{"compound": "amorphous mixed oxide of indium, gallium and zinc in the atomic proportions 3:1:2", "system": "O atom (bonded to 1 In, 1 Ga and 1 Zn; 3.04 Å from the defect) at an O vacancy (charge +2; the missing O was bonded to 2 In and 1 Ga; nearest metals In at 2.3 Å, In at 2.4 Å, Ga at 2.6 Å, Zn at 3.4 Å and Ga at 3.5 Å)", "method": "HSE06 on r2SCAN geometries", "remark": "such values missed their lab check; a learned potential made the glass", "C_Q(¹⁷O) [MHz]": 5.25}
{"compound": "amorphous mixed oxide of indium, gallium and zinc in the atomic proportions 1:1:4", "system": "O atom (bonded to 1 In, 1 Ga and 2 Zn; to 2 In, 1 Ga and 1 Zn without the defect; 2.93 Å from the defect) at an O vacancy holding one H (charge -1; as H on metal; the missing O was bonded to 1 Ga and 3 Zn; nearest metals Ga at 1.7 Å, Zn at 2.0 Å, Zn at 2.5 Å, Zn at 2.6 Å and Zn at 3.3 Å)", "method": "LAK on r2SCAN geometries", "remark": "such values missed their lab check; a learned potential made the glass; it may ionize in a larger cell; metals trap two of the electrons, and in HSE06 such forms are almost never as stable as charge +1; includes a lasting rearrangement of the glass", "C_Q(¹⁷O) [MHz]": -2.12}
{"compound": "underdense amorphous InGaZnO4 of density 4.75 g/cm³", "system": "O atom (bonded to 1 Ga and 3 Zn; to 1 Ga and 2 Zn without the defect; 2.44 Å from the defect) at an O vacancy holding one H (charge +1; as H on metal; the missing O was bonded to 2 Ga and 1 Zn; nearest metals Zn at 2.0 Å, Ga at 2.5 Å, Ga at 3.3 Å, In at 3.6 Å and In at 3.7 Å)", "method": "LAK on r2SCAN geometries", "remark": "such values missed their lab check; a learned potential made the glass; includes a lasting rearrangement of the glass", "C_Q(¹⁷O) [MHz]": 2.99}
{"compound": "amorphous mixed oxide of indium, gallium and zinc in the atomic proportions 2:1:1", "system": "O atom (bonded to 2 In and 2 Zn; 2.68 Å from the defect) at an O vacancy holding one H (charge +1; as H on metal; the missing O was bonded to 1 In, 1 Ga and 2 Zn; nearest metals In at 1.9 Å, Zn at 2.0 Å, Zn at 2.1 Å, Ga at 2.2 Å and Ga at 3.6 Å)", "method": "r2SCAN meta-GGA", "remark": "such values missed their lab check; a learned potential made the glass", "C_Q(¹⁷O) [MHz]": -2.27, "EFG asymmetry parameter η": 0.85}
{"compound": "amorphous In-Ga mixed oxide with a molar In-to-Ga ratio of 1:5", "system": "O atom (bonded to 3 Ga at 1.83 to 2.05 Å), defect-free, quenched sample 1", "method": "LAK on r2SCAN geometries", "remark": "such values missed their lab check; a learned potential made the glass", "C_Q(¹⁷O) [MHz]": 3.49}
{"compound": "amorphous mixed oxide of indium, gallium and zinc in the atomic proportions 3:1:1", "system": "O atom (bonded to 2 In and 1 Ga; 3.79 Å from the defect) at interstitial H (charge +1; as a hydroxyl; nearest metals In at 2.5 Å, In at 2.8 Å, In at 2.9 Å, In at 3.1 Å and In at 3.1 Å)", "method": "LAK on r2SCAN geometries", "remark": "such values missed their lab check; a learned potential made the glass", "C_Q(¹⁷O) [MHz]": 4.37}
{"compound": "amorphous Ga-Zn oxide (Ga:Zn = 1:1)", "system": "O atom (bonded to 2 Ga and 1 Zn; 3.20 Å from the defect) at interstitial H (charge -1; as H on metal; nearest metals Zn at 1.7 Å, Zn at 1.9 Å, Zn at 2.3 Å, Zn at 2.8 Å and Zn at 3.0 Å)", "method": "HSE06 on r2SCAN geometries", "remark": "such values missed their lab check; a learned potential made the glass; usually not the lowest form at this charge; includes a lasting rearrangement of the glass; the sign means little, as η is near 1", "C_Q(¹⁷O) [MHz]": 4.92}
{"compound": "amorphous In-Ga-Zn oxide (In:Ga:Zn = 1:1:2)", "system": "O atom (bonded to 2 Ga and 2 Zn; to 2 Ga and 1 Zn without the defect; 2.92 Å from the defect) at an O vacancy (charge 0; the missing O was bonded to 2 In and 2 Zn; nearest metals Zn at 1.7 Å, In at 2.2 Å, In at 2.6 Å, Zn at 3.0 Å and Ga at 3.1 Å)", "method": "HSE06 on r2SCAN geometries", "remark": "such values missed their lab check; a learned potential made the glass", "C_Q(¹⁷O) [MHz]": 3.23}
{"compound": "amorphous mixed oxide of indium, gallium and zinc in the atomic proportions 3:2:1", "system": "O atom (bonded to 3 In at 2.03 to 2.12 Å), defect-free, quenched sample 1", "method": "LAK on r2SCAN geometries", "remark": "such values missed their lab check; a learned potential made the glass; the sign means little, as η is near 1", "C_Q(¹⁷O) [MHz]": 4.60}
{"compound": "amorphous mixed oxide of indium, gallium and zinc in the atomic proportions 1:3:2", "system": "O atom (bonded to 1 In, 1 Ga and 2 Zn; 3.19 Å from the defect) at interstitial H (charge +1; as a hydroxyl; nearest metals Zn at 2.4 Å, In at 2.5 Å, In at 2.8 Å, Ga at 2.9 Å and Zn at 2.9 Å)", "method": "r2SCAN meta-GGA", "remark": "such values missed their lab check; a learned potential made the glass; the sign means little, as η is near 1", "C_Q(¹⁷O) [MHz]": -1.95, "EFG asymmetry parameter η": 0.92}
{"compound": "amorphous In-Ga-Zn oxide (In:Ga:Zn = 5:1:6)", "system": "O atom (bonded to 1 In and 2 Zn; 2.80 Å from the defect) at an O vacancy holding one H (charge +1; as H on metal; the missing O was bonded to 2 In and 2 Zn; nearest metals Zn at 1.9 Å, In at 2.0 Å, In at 2.2 Å, Zn at 2.4 Å and Zn at 3.0 Å)", "method": "LAK on r2SCAN geometries", "remark": "such values missed their lab check; a learned potential made the glass", "C_Q(¹⁷O) [MHz]": 3.44}
{"compound": "amorphous In-Zn mixed oxide with a molar In-to-Zn ratio of 1:2", "system": "O atom (bonded to 2 In and 1 Zn; 3.63 Å from the defect) at an O vacancy (charge 0; the missing O was bonded to 2 In and 2 Zn; nearest metals Zn at 1.7 Å, In at 1.8 Å, In at 2.1 Å, Zn at 2.9 Å and Zn at 3.5 Å)", "method": "r2SCAN meta-GGA", "remark": "such values missed their lab check; a learned potential made the glass; it may ionize in a larger cell", "C_Q(¹⁷O) [MHz]": 3.48, "EFG asymmetry parameter η": 0.18}
{"compound": "amorphous In-Zn mixed oxide with a molar In-to-Zn ratio of 5:1", "system": "O atom (bonded to 4 In; 2.85 Å from the defect) at interstitial H (charge -1; as a hydroxyl; nearest metals In at 2.4 Å, In at 2.6 Å, In at 2.6 Å, In at 2.9 Å and In at 3.0 Å)", "method": "LAK on r2SCAN geometries", "remark": "such values missed their lab check; a learned potential made the glass; it may ionize in a larger cell; metals trap two of the electrons, and in HSE06 such forms are almost never as stable as charge +1; includes a lasting rearrangement of the glass", "C_Q(¹⁷O) [MHz]": -2.41}
{"compound": "amorphous mixed oxide of indium, gallium and zinc in the atomic proportions 10:1:1", "system": "O atom (bonded to 3 In and 1 Ga at 1.97 to 2.20 Å), defect-free, quenched sample 3", "method": "HSE06 on r2SCAN geometries", "remark": "such values missed their lab check; a learned potential made the glass; the sign means little, as η is near 1", "C_Q(¹⁷O) [MHz]": 1.60}
{"compound": "amorphous Ga2O3", "system": "O atom (bonded to 3 Ga; to 4 Ga without the defect; 3.78 Å from the defect) at an O vacancy holding two H (charge 0; as two H on metals; the missing O was bonded to 3 Ga; nearest metals Ga at 1.8 Å, Ga at 1.8 Å, Ga at 2.5 Å, Ga at 3.1 Å and Ga at 3.5 Å)", "method": "LAK on r2SCAN geometries", "remark": "such values missed their lab check; a learned potential made the glass; the sign means little, as η is near 1", "C_Q(¹⁷O) [MHz]": -2.83}
{"compound": "amorphous mixed oxide of indium, gallium and zinc in the atomic proportions 4:2:3", "system": "O atom (bonded to 1 In and 2 Ga at 1.80 to 2.17 Å), defect-free, quenched sample 2", "method": "HSE06 on r2SCAN geometries", "remark": "such values missed their lab check; a learned potential made the glass", "C_Q(¹⁷O) [MHz]": 5.22}